When the aqueous equilibrium [Co(H2O)6]²⁺ ⇌ [Co(OH)(H2O)5]⁺ + H⁺ is calculated with ωB97M-V/SMD//B3LYP-D4 with 12 explicit outer waters (remark: this method missed its lab check; the method's mean absolute error on like measurements is 1.6 log units), the pKa value at 25 °C is 7.7 and the ΔG°_rxn(25 °C) is 43.7 kJ mol⁻¹.

We ran r²SCAN-D4/SMD//B3LYP-D4 with no outer waters and a literature proton hydration energy on the acid dissociation [ReO3(OH)(H2O)] ⇌ [ReO4]⁻ + H2O + H⁺ in aqueous solution (remark: the same calculation in ωB97M-V/SMD missed its lab check; the method's mean absolute error on like measurements is 4.0 log units) and found that its pKa value at 25 °C is -9.4.

We ran ωB97M-V/SMD//B3LYP-D4 with 12 explicit outer waters on the aqueous equilibrium [In(HO2)(H2O)5]²⁺ ⇌ [In(HO2)(OH)(H2O)4]⁺ + H⁺ (ligand, in any protonation state: peroxide) (remark: this method missed its lab check; the method's mean absolute error on like measurements is 1.6 log units) and found that its pKa value at 25 °C is 4.5 and its ΔG°_rxn(25 °C) is 25.7 kJ mol⁻¹.

We ran ωB97M-V/C-PCM//B3LYP-D4 with no outer waters and a literature proton hydration energy on [CrCl(H2O)5]2+ = [CrCl(OH)(H2O)4]+ + H+ (aqueous) (remark: the same calculation in ωB97M-V/SMD missed its lab check) and found that its pKa value at 25 °C is -7.4.

We ran ωB97M-V/C-PCM//B3LYP-D4 with no outer waters and a literature proton hydration energy on the loss of H⁺ from the neutral complex [Cu(C5H7O2)(H2O)] to give [Cu(C5H7O2)(OH)]⁻ in water (ligand, in any protonation state: acetylacetonate) (remark: the same calculation in ωB97M-V/SMD missed its lab check) and found that its pKa value at 25 °C is 13.2.

When the aqueous equilibrium C6H11N3O2²⁺ ⇌ C6H10N3O2⁺ + H⁺ (ligand, in any protonation state: L-histidinate) is calculated with ωB97M-V/SMD//B3LYP-D4 with 12 explicit outer waters plus a DLPNO-CCSD(T) correction found without them (remark: the method's mean absolute error on like measurements is 1.0 log units), the pKa value at 25 °C is 1.6.

When the reaction [Cu(C6H5N3)(H2O)2]⁺ ⇌ [Cu(C6H4N3)(H2O)] + H2O + H⁺ in aqueous solution (ligand, in any protonation state: benzotriazole) is calculated with ωB97M-V/SMD//B3LYP-D4 with no outer waters and a literature proton hydration energy (remark: this method missed its lab check; the method's mean absolute error on like measurements is 4.1 log units), the pKa value at 25 °C is 4.0 and the ΔG°_rxn(25 °C) is 22.7 kJ mol⁻¹.

We ran DLPNO-CCSD(T)/CBS//B3LYP-D4 plus ωB97M-V/SMD solvation with no outer waters and a literature proton hydration energy on the aqueous equilibrium [Ge(C3H3O4)(OH)3] + H2O ⇌ [Ge(C3H2O4)(OH)3(H2O)]⁻ + H⁺ (ligand, in any protonation state: malonate) (remark: the same calculation in ωB97M-V/SMD missed its lab check; the method's mean absolute error on like measurements is 4.4 log units) and found that its pKa value at 25 °C is 8.0.

When the loss of H⁺ from [Ir(OH)2(H2O)4]⁺ to give [Ir(OH)3(H2O)3] in water is calculated with ωB97M-V/SMD//B3LYP-D4 with 12 explicit outer waters (remark: this method missed its lab check; the method's mean absolute error on like measurements is 1.6 log units), the pKa value at 25 °C is 5.4 and the ΔG°_rxn(25 °C) is 30.6 kJ mol⁻¹.

When the loss of H⁺ from the neutral complex [TaF4(OH)(H2O)] to give [TaF4(OH)2]⁻ in water is calculated with ωB97M-V/SMD//B3LYP-D4 with 12 explicit outer waters plus a DLPNO-CCSD(T) correction found without them (remark: the same calculation in ωB97M-V/SMD missed its lab check; the method's mean absolute error on like measurements is 1.9 log units), the pKa value at 25 °C is 1.6.

We ran ωB97M-V/SMD//B3LYP-D4 with no outer waters and a literature proton hydration energy on the dissociation of [WO2F2(OH)(H2O)]⁻ into [WO2F2(OH)2]²⁻ and H⁺ in water (remark: this method missed its lab check; the method's mean absolute error on like measurements is 4.1 log units) and found that its pKa value at 25 °C is 8.7 and its ΔG°_rxn(25 °C) is 49.9 kJ mol⁻¹.

We ran r²SCAN-D4/SMD//B3LYP-D4 with 12 explicit outer waters on the aqueous equilibrium [Hf(H2O)8]⁴⁺ ⇌ [Hf(OH)(H2O)7]³⁺ + H⁺ (remark: the same calculation in ωB97M-V/SMD missed its lab check; the method's mean absolute error on like measurements is 2.6 log units) and found that its pKa value at 25 °C is -0.5.

When the loss of H⁺ from the neutral complex [HfF2(OH)2(H2O)2] to give [HfF2(OH)3(H2O)]⁻ in water is calculated with LC-ωPBE-D3(BJ)/SMD//B3LYP-D4 with no outer waters and a literature proton hydration energy (remark: the same calculation in ωB97M-V/SMD missed its lab check; the method's mean absolute error on like measurements is 4.1 log units), the pKa value at 25 °C is 8.9.

We ran ωB97M-V/C-PCM//B3LYP-D4 with no outer waters and a literature proton hydration energy on the aqueous equilibrium [Ni(C6H5O7)(H2O)3]⁻ ⇌ [Ni(C6H5O7)(OH)(H2O)2]²⁻ + H⁺ (ligand, in any protonation state: citrate) (remark: the same calculation in ωB97M-V/SMD missed its lab check) and found that its pKa value at 25 °C is 15.4.

We ran ωB97M-V/SMD//B3LYP-D4 with 12 explicit outer waters plus a DLPNO-CCSD(T) correction found without them on the aqueous equilibrium [Bi(H2O)8]³⁺ ⇌ [Bi(OH)(H2O)5]²⁺ + 2 H2O + H⁺ (remark: the same calculation in ωB97M-V/SMD missed its lab check; the method's mean absolute error on like measurements is 1.9 log units) and found that its pKa value at 25 °C is 0.9.

When the loss of H⁺ from the neutral complex [MoO(O2)2(H2O)2] to give [MoO(O2)2(OH)(H2O)]⁻ in water (ligand, in any protonation state: peroxide) is calculated with r²SCAN-D4/SMD//B3LYP-D4 with 12 explicit outer waters (remark: the same calculation in ωB97M-V/SMD missed its lab check; the method's mean absolute error on like measurements is 2.6 log units), the pKa value at 25 °C is 2.4.

When the loss of H⁺ from the neutral complex [MoO2(C4H5O6)(OH)(H2O)] to give [MoO2(C4H4O6)(OH)(H2O)]⁻ in water (ligand, in any protonation state: L-tartrate) is calculated with r²SCAN-D4/SMD//B3LYP-D4 with 12 explicit outer waters (remark: the same calculation in ωB97M-V/SMD missed its lab check; the method's mean absolute error on like measurements is 2.6 log units), the pKa value at 25 °C is 2.7.

We ran LC-ωPBE-D3(BJ)/SMD//B3LYP-D4 with no outer waters and a literature proton hydration energy on the dissociation of [WO2(O2)(OH)]⁻ into [WO3(O2)]²⁻ and H⁺ in water (ligand, in any protonation state: peroxide) (remark: the same calculation in ωB97M-V/SMD missed its lab check; the method's mean absolute error on like measurements is 4.1 log units) and found that its pKa value at 25 °C is 12.7.

We ran ωB97M-V/SMD//B3LYP-D4 with no outer waters and a literature proton hydration energy on the aqueous equilibrium [SiF(OH)4]⁻ ⇌ [SiO2F(OH)]²⁻ + H2O + H⁺ (remark: this method missed its lab check; the method's mean absolute error on like measurements is 4.1 log units) and found that its pKa value at 25 °C is 21.1 and its ΔG°_rxn(25 °C) is 120.6 kJ mol⁻¹.

When the aqueous equilibrium C3H7NO2 ⇌ C3H6NO2⁻ + H⁺ (ligand, in any protonation state: β-alaninate) is calculated with r²SCAN-D4/SMD//B3LYP-D4 with 12 explicit outer waters (remark: the method's mean absolute error on like measurements is 2.0 log units), the pKa value at 25 °C is 8.3.

We ran r²SCAN-D4/SMD//B3LYP-D4 with 12 explicit outer waters on the aqueous equilibrium C5H12NO2S⁺ ⇌ C5H11NO2S + H⁺ (ligand, in any protonation state: L-methioninate) (remark: the method's mean absolute error on like measurements is 2.0 log units) and found that its pKa value at 25 °C is -0.6.

We ran r²SCAN-D4/SMD//B3LYP-D4 with 12 explicit outer waters on the loss of H⁺ from [W(OH)3(H2O)3]⁺ to give [W(OH)4(H2O)2] in water (remark: the same calculation in ωB97M-V/SMD missed its lab check; the method's mean absolute error on like measurements is 2.6 log units) and found that its pKa value at 25 °C is 2.8.

We ran ωB97M-V/SMD//B3LYP-D4 with 12 explicit outer waters plus a DLPNO-CCSD(T) correction found without them on the dissociation of [PdCl3(H2O)]⁻ into [PdCl3(OH)]²⁻ and H⁺ in water (remark: the same calculation in ωB97M-V/SMD missed its lab check; the method's mean absolute error on like measurements is 1.9 log units) and found that its pKa value at 25 °C is 10.2.

When H⁺ release from [Mo(H2O)6]³⁺ to form [Mo(OH)(H2O)5]²⁺ in aqueous solution is calculated with ωB97M-V/SMD//B3LYP-D4 with 12 explicit outer waters (remark: this method missed its lab check; the method's mean absolute error on like measurements is 1.6 log units), the pKa value at 25 °C is 0.4 and the ΔG°_rxn(25 °C) is 2.2 kJ mol⁻¹.